HSE06 hybrid DFT run on MoWSeTe2S in P3m1, (0001) plane strained biaxially by +1% finished: computed min. direct gap = 1.130 eV
PW91 run on antifluorite Li2Te in Fm-3m, at 2 GPa finished: computed min. direct gap = 3.423 eV
HSE06@PBE run on HfZr2S5Se in P3m1 finished: computed min. direct gap = 2.076 eV
HSE06@PBE run on barium calcium magnesium arsenide BaCaMg4As4 in P2/m, (001) plane strained biaxially by -0.8% finished: computed min. direct gap = 1.831 eV